First-principles data

crystal, space group, theory, index of refraction at 589 nm almost perpendicular to the ab-plane, refractive index along the b axis at 589 nm, RI at 589 nm (vibration direction 5° from a)
URbBS4, "P2_1/m, No. 11", r²SCAN shifted to the HSE06 gap, 2.30, 2.61, 2.64